Calculated properties

When Au2NiIn (space group I4/mmm, tetragonal) is calculated with r²SCAN, the D(E) averaged from about 0.2 eV below to about 0.2 eV above EF is 0.464 states/eV per atom and the Fermi velocity averaged over the Fermi surface is 8.208 10⁵ m/s.
When La2PdP2 (space group P63/mmc, hexagonal) (pressurized to 1.5 GPa) is calculated with HSE, the calculated electronic band gap is 0.0 eV.
We ran DFT-LDA on CaZnSi (space group P-6m2, hexagonal) and found that its D(E) averaged from about 0.2 eV below to about 0.2 eV above EF is 0.429 states/eV per atom, its Fermi velocity averaged over the Fermi surface is 4.886 10⁵ m/s, its Voigt–Reuss–Hill shear modulus is 42.76 GPa, its polycrystalline Young's modulus (Hill) is 104.4 GPa, its elastic stiffness c11 is 159.8 GPa and its elastic stiffness c12 is 42.35 GPa.
When MgGa2SnN4 (space group Pmm2, orthorhombic) (-3.6% strain applied along the [010] axis) is calculated with r²SCAN, the strain energy per atom is 12.12 meV per atom and the uniaxial stress (+ tensile, − compressive) is -8.520 GPa.
We ran HSE on Rh2Pt7 (space group P-31m, trigonal) and found that its volume is 15 A^3/atom.
When Hf4N2AsS (space group P-6m2, hexagonal) (constrained to the Hf4C2AsS lattice) is calculated with DFT-LDA, the D(E) averaged from about 0.2 eV below to about 0.2 eV above EF is 0.362 states/eV per atom.
When CuSn2Te3 (space group Immm, orthorhombic) (+2.4% strain applied along the [100] axis) is calculated with PET-OMAD-S (machine-learned potential), the strain energy per atom is 2.398 meV per atom and the uniaxial stress (+ tensile, − compressive) is 1.105 GPa.
When BaSrLaBiO6 (space group Cm) is calculated with GGA-PBEsol, the optical transition energy (median) is 7.034 eV.
When gamma′-Ni3Al (space group Pm-3m) (+1.6% uniaxial strain along [111]) is calculated with vdW-DF2, the volume is 12 A^3/atom.
We ran PET-OMat-S (machine-learned potential) on RhNi6Ag (space group P4/mmm, tetragonal) and found that its volume is 12 A^3/atom.
When Ni4CuAl3 (space group P4/mmm) is calculated with PET-OMat-S (machine-learned potential), the lowest ω_opt(Γ) (< 0 if imaginary) is 115.8 1/cm.
We ran r²SCAN on Zr2CoNi3Ge3 (space group Amm2) (-1% biaxial strain in the (001) plane) and found that its calculated electronic band gap is 0.0 eV.
When V5AlC2 (space group Immm) is calculated with r²SCAN, the volume is 11 A^3/atom.
When Sr2UP2O10 (space group C2/m, monoclinic) is calculated with HISS, the calculated minimum direct energy gap is 5.588 eV.
We ran sX-LDA on HfSnS4 (space group C2/m, monoclinic) (under biaxial strain of +3% in the (100) plane) and found that its calculated electronic band gap is 0.5 eV.
We ran r²SCAN on W3VMn8 (space group P3m1) (+1.2% biaxial strain in the (0001) plane) and found that its volume is 12 A^3/atom.
We ran rev-vdW-DF2 on NbCr2Se5S (space group Cm, monoclinic) (+1% [010] uniaxial strain, lateral dimensions fixed) and found that its D(E) averaged from about 0.2 eV below to about 0.2 eV above EF is 0.448 states/eV per atom, its near-EF spin polarization is 30.35 %, its highest spin magnetic moment among all atomic sites is 2.512 μ_B, its strain energy per atom is 0.529 meV per atom and its uniaxial stress (+ tensile, − compressive) is 1.116 GPa.
We ran SG4 on RbY2TlSe4 (space group P-6m2, hexagonal) (under biaxial strain of +2% in the (11-20) plane) (remark: doubtful) and found that its electron effective mass m* is 0.66 m₀.
When K2LiAg3V2O8 (space group P-4, tetragonal) (under biaxial strain of +1% in the (001) plane) is calculated with PET-OMat-S+D3(BJ) (machine-learned potential), the strain energy per atom is 0.475 meV per atom and the average in-plane normal stress (+ tensile, − compressive) is 0.579 GPa.
When TiCu2Ga5 (space group I4/mmm) is calculated with r²SCAN, the D(E) averaged from about 0.2 eV below to about 0.2 eV above EF is 0.264 states/eV per atom.
We ran MACE-MPA-0 (machine-learned potential) on Mn4GeC2As (space group P-6m2, hexagonal) and found that its volume is 11 A^3/atom.
We ran GAM on TiCo4Ir3 (space group I4/mmm, tetragonal) (pressurized to 9 GPa) (remark: doubtful) and found that its total magnetic moment per atom is 1.1 μ_B/atom.
When Ru2CoAl3 (space group P4/mmm) is calculated with r²SCAN, the D(E) averaged from about 0.2 eV below to about 0.2 eV above EF is 0.617 states/eV per atom, the Voigt–Reuss–Hill shear modulus is 122.4 GPa, the polycrystalline Young's modulus (Hill) is 307.7 GPa, the elastic stiffness c11 is 341.0 GPa, the elastic stiffness c12 is 139.0 GPa and the elastic stiffness c13 is 145.7 GPa.
We ran r2SCAN-L on Ga3PAs2 (space group Immm, orthorhombic) (constrained to the In3PAs2 lattice) and found that its D(E) averaged from about 0.2 eV below to about 0.2 eV above EF is 0.647 states/eV per atom.
When Sr2LaInTe4 (space group P2/m, monoclinic) is calculated with mBEEF, the calculated minimum direct energy gap is 1.098 eV.
When FePtZnCu (space group I-4m2) is calculated with GGA-PBEsol, the D(E) averaged from about 0.2 eV below to about 0.2 eV above EF is 0.390 states/eV per atom, the Fermi velocity averaged over the Fermi surface is 4.792 10⁵ m/s, the near-EF spin polarization is -17.32 %, the highest spin magnetic moment among all atomic sites is 2.712 μ_B, the volumetric magnetocrystalline anisotropy Kmc (positive for easy axis, negative for easy plane) is -4.371 MJ/m³ and the orbital contribution to the magnetic moment of the most magnetic element is 0.090 μ_B.
We ran r²SCAN on Mn2Co4AlSi (space group R-3m, rhombohedral) and found that its B0 is 219 GPa.
When V2CoIrSi2 (space group P-4m2, tetragonal) (constrained to the Nb2CoIrSi2 lattice) is calculated with GGA-PBEsol, the calculated electronic band gap is 0.3 eV.
When orthorhombic PdSi is calculated with HISS, the calculated electronic band gap is 0.0 eV. Experiment gives it a band gap of 0 eV (B31, a metal, no gap).
We ran GGA-PBEsol on VRu8 (space group I4/mmm, tetragonal) and found that its B0 is 324 GPa.
We ran GAM on Ag2TiN2 (space group P-3m1, trigonal) and found that its elastic stiffness c33 is 158.2 GPa, its elastic stiffness c44 is 8.40 GPa, its Voigt-Reuss-Hill Poisson ratio ν_VRH is 0.359, its longitudinal wave velocity of the polycrystalline aggregate is 4.581 km/s, its shear sound speed (polycrystalline) is 2.149 km/s and its θD from elastic constants is 302.7 K.
We ran PET-OMat-S (machine-learned potential) on Pt4CoAl5 (space group P4/mmm, tetragonal) (sheared by +1.5% between the [001] and [100] axes) and found that its strain energy per atom is 0.789 meV per atom and its shearing stress (τ) is 1.192 GPa.